WC predicts that GePdS in Pca2$_1$ (under biaxial strain of +1.5% in the (010) plane, other dimensions fixed) (remark: doubtful: the gap is so narrow that the bands may be crossed or inverted) has a theoretical VBM–CBM gap of 0.05 eV.
HSE06 hybrid DFT predicts that AuCaP in P$\bar{6}$m2 (remark: doubtful: it includes the strain energy of another functional's geometry) has an E$_f$ of -0.93 eV atom⁻¹.
r2SCAN meta-GGA gives Br$_6$K$_2$Ta in Fm$\bar{3}$m (uniaxial ε_[110] = +2.4%, ε$_⊥$ = 0) a DOS within ~0.2 eV of E$_F$ of 1.002 states/eV per atom, a strain energy per atom of 1.484 meV per atom and an applied uniaxial stress (σ > 0 for tension) of 0.533 GPa.
HSE06+D3(BJ) predicts that C$_{10}$H$_{16}$N$_2$O$_3$S$_4$ in C2/c has an E$_f$ of -0.21 eV atom⁻¹.
HSE06+BSE predicts that La$_2$MoO$_6$ in I$\bar{4}$2m (at 12 GPa) has a reflectivity at 589 nm of 13.47 % and an index of refraction n for 589 nm light of 2.160.
r2SCAN+D3(BJ) gives A15 PdV$_3$ in Pm$\bar{3}$n (sheared by +2.25% between the [001] and [110] axes) a DOS within ~0.2 eV of E$_F$ of 1.487 states/eV per atom, a strain energy per atom of 1.487 meV per atom and a stress in shear of 1.624 GPa.
SCAN+rVV10 gives MnRbTe$_2$ in I$\bar{4}$m2 an E$_f$ of -0.68 eV atom⁻¹.
AM05 predicts that Fe$_2$MgNb in Fm$\bar{3}$m has an E$_f$ of 0.10 eV atom⁻¹.